DFT results

Within DFT (r2SCAN), Ga2SeS (P63mc) is found to have a hole effective mass in the heaviest direction of 1.93 m₀, a vertical energy spacing from the valence band edge to the next band below of 0.90 eV, a minimum CB to CB+1 separation ΔE_min around the CBM of 0.25 eV, a minimum energy spacing between the highest and second-highest valence bands near the band edge of 0.78 eV and an average intralayer effective mass of electrons at the r²SCAN level of 0.40 m₀.